First-principles data

Q: What does DFT (LDA) give for Pb<sub>Ge</sub> in Ca<sub>4</sub>GeN<sub>4</sub> (P2<sub>1</sub>/c, No. 14) (1 out of 4) (remark: doubtful: it includes the strain energy of another functional's geometry)?
A: The substitution energy E<sub>sub</sub> is 3.24 eV.

Task: estimate the PET-MAD-S 1.6 (machine-learned potential) result for Al<sub>Sn</sub> in cubic BaSnO<sub>3</sub> (1 out of 8).
Answer: substitution energy E<sub>sub</sub> -1.09 eV

Task: estimate the DFT-PBE result for Ta<sub>Mo</sub> in MoCr<sub>2</sub>Si<sub>6</sub> (C222, No. 21) (1 out of 4).
Answer: substitution energy E<sub>sub</sub> 0.41 eV

Task: estimate the DFT-r2SCAN result for Se<sub>P</sub> (4-fold site) in FeTi<sub>2</sub>P<sub>2</sub>Cl<sub>2</sub> (P1, No. 1) (1 out of 8) (remark: doubtful: it includes the strain energy of another functional's geometry).
Answer: substitution energy E<sub>sub</sub> -3.03 eV

Q: What does DFT-r2SCAN give for Sb<sub>Si</sub> in PbSiGe<sub>2</sub> (P-4m2, No. 115) (1 out of 8) (remark: doubtful: it includes the strain energy of another functional's geometry)?
A: The substitution energy E<sub>sub</sub> is 0.40 eV.

Q: What does PET-OMat-S (machine-learned potential) give for Si<sub>Ga</sub> in In<sub>2</sub>GaTe<sub>3</sub> (P-3m1, No. 164) (1 out of 4)?
A: The substitution energy E<sub>sub</sub> is 0.88 eV.

Q: What does DFT-PBE give for Bi<sub>Si</sub> (site 3 of 3) in TaSiC<sub>2</sub> (P3m1, No. 156) (1 out of 9)?
A: The substitution energy E<sub>sub</sub> is 3.56 eV.

Q: What does DFT (LDA) give for Cd<sub>In</sub> in InI (C2/c, No. 15) (1 out of 14) (remark: doubtful: it includes the strain energy of another functional's geometry)?
A: The substitution energy E<sub>sub</sub> is 0.70 eV.

Q: What does DFT-PBEsol give for Zn substituting for Ga (site 2 of 4) in Ga4N3P (P3m1) (1 in 16)?
A: The substitution energy E<sub>sub</sub> is 0.03 eV.

Q: What does r2SCAN+D3(BJ) give for B<sub>C</sub> in Cs<sub>2</sub>PdC<sub>2</sub> (P-3m1, No. 164) (1 out of 12) (remark: doubtful: it includes the strain energy of another functional's geometry)?
A: The substitution energy E<sub>sub</sub> is 1.62 eV.

Task: estimate the DFT-PBE result for Sn<sub>Ga</sub> (site 2 of 4) in Ga<sub>4</sub>Al<sub>2</sub>As<sub>5</sub>N (Pm, No. 6) (1 out of 8) (remark: doubtful: it includes the strain energy of another functional's geometry).
Answer: substitution energy E<sub>sub</sub> 0.99 eV

Q: What does PET-OMat-S (machine-learned potential) give for In substituting for Mg in MgScB4 (Pmmm) (1 in 4)?
A: The substitution energy E<sub>sub</sub> is 1.90 eV.

Q: What does DFT-PBEsol give for Ge<sub>Sb</sub> (next to 2 S, 2 Se and 1 Te) in AsSb<sub>3</sub>STe<sub>2</sub>Se<sub>3</sub> (Cm, No. 8) (1 out of 9)?
A: The substitution energy E<sub>sub</sub> is 0.27 eV.

Task: estimate the DFT-r2SCAN result for P<sub>As</sub> (site 1 of 2) in In<sub>2</sub>Al<sub>2</sub>AsSb<sub>3</sub> (Pm, No. 6) (1 out of 4).
Answer: substitution energy E<sub>sub</sub> 0.06 eV

Task: estimate the SevenNet-0 (machine-learned potential) result for In<sub>Ge</sub> (next to 6 Te) in SnGe<sub>2</sub>SeTe<sub>2</sub> (P3m1, No. 156) (1 out of 8).
Answer: substitution energy E<sub>sub</sub> -0.36 eV

Task: estimate the DFT-PBE result for Cd<sub>In</sub> (next to 10 In and 2 Sn) in In<sub>3</sub>Sn (Cmmm, No. 65) (1 out of 24) (remark: doubtful).
Answer: substitution energy E<sub>sub</sub> 0.00 eV

Task: estimate the DFT-PBEsol result for N substituting for O (next to 3 Mg and 3 Zn) in Mg3ZnO4 (R-3m) (1 in 16).
Answer: substitution energy E<sub>sub</sub> 5.04 eV

Task: estimate the PET-OMAD-S (machine-learned potential) result for Bi substituting for Pb in Pb2SSe (R-3m) (1 in 14).
Answer: substitution energy E<sub>sub</sub> 0.59 eV

Q: What does WC give for Zn substituting for Al in RhCuAl2 (P4/mmm) (1 in 16) (remark: doubtful: it includes the strain energy of another functional's geometry)?
A: The substitution energy E<sub>sub</sub> is 0.41 eV.

Task: estimate the MACE-MPA-0 (machine-learned potential) result for Bi substituting for Mo (next to 6 Te) in Mo2SSeTe2 (P3m1) (1 in 8) (remark: doubtful: it includes the strain energy of another functional's geometry).
Answer: substitution energy E<sub>sub</sub> 3.43 eV

Task: estimate the WC result for Bi<sub>Si</sub> in MnCoAlSi (F-43m, No. 216) (1 out of 8) (remark: doubtful: it includes the strain energy of another functional's geometry).
Answer: substitution energy E<sub>sub</sub> 4.65 eV

Q: What does DFT-r2SCAN give for Ge<sub>Si</sub> in Na<sub>2</sub>CdSiO<sub>4</sub> (C222<sub>1</sub>, No. 20) (1 out of 4)?
A: The substitution energy E<sub>sub</sub> is 3.65 eV.

Task: estimate the DFT-PBE result for N substituting for O in CuO (P42/mmc) (1 in 16).
Answer: substitution energy E<sub>sub</sub> 2.61 eV

Task: estimate the DFT-PBEsol result for Cd<sub>Au</sub> (5-fold site) in ThAu<sub>2</sub>Al<sub>2</sub> (Cmme, No. 67) (1 out of 12).
Answer: substitution energy E<sub>sub</sub> 1.60 eV

Q: What does DFT-PBE give for Al<sub>Hg</sub> in ordered Cd<sub>0.5</sub>Hg<sub>0.5</sub>Te (R3m, No. 160) (1 out of 7) (remark: doubtful)?
A: The substitution energy E<sub>sub</sub> is -0.32 eV.

Q: What does DFT (LDA) give for Al<sub>Sn</sub> in ordered Sn<sub>0.375</sub>Si<sub>0.125</sub>Ge<sub>0.5</sub> (P-43m, No. 215) (1 out of 12) (remark: doubtful: it includes the strain energy of another functional's geometry)?
A: The substitution energy E<sub>sub</sub> is 0.02 eV.

Task: estimate the optB88-vdW result for S<sub>Te</sub> (site 2 of 3) in WMoSeTe<sub>3</sub> (P-3m1, No. 164) (1 out of 18) (remark: doubtful: it includes the strain energy of another functional's geometry).
Answer: substitution energy E<sub>sub</sub> -1.61 eV

Task: estimate the PBE+D3(BJ) result for As<sub>S</sub> in Cs<sub>2</sub>Na<sub>2</sub>TeS (P4mm, No. 99) (1 out of 4) (remark: doubtful: it includes the strain energy of another functional's geometry).
Answer: substitution energy E<sub>sub</sub> 2.91 eV

Task: estimate the AM05 result for Se<sub>S</sub> (next to 1 Cu) in SrCuOS (Pm, No. 6) (1 out of 8) (remark: doubtful: it includes the strain energy of another functional's geometry).
Answer: substitution energy E<sub>sub</sub> 0.28 eV

Task: estimate the DFT-PBEsol result for Co<sub>Ni</sub> in marcasite-type NiAs<sub>2</sub> (1 out of 8).
Answer: substitution energy E<sub>sub</sub> -0.22 eV

Q: What does DFT-r2SCAN give for Zr<sub>Nb</sub> in rhombohedral KNbO<sub>3</sub> (R3m, No. 160) (1 out of 7) (remark: doubtful)?
A: The substitution energy E<sub>sub</sub> is 0.54 eV.

Q: What does DFT (LDA) give for Sc<sub>W</sub> (site 2 of 2) in TaNbW<sub>2</sub>S<sub>8</sub> (P1, No. 1) (1 out of 4) (remark: doubtful: it includes the strain energy of another functional's geometry)?
A: The substitution energy E<sub>sub</sub> is -0.51 eV.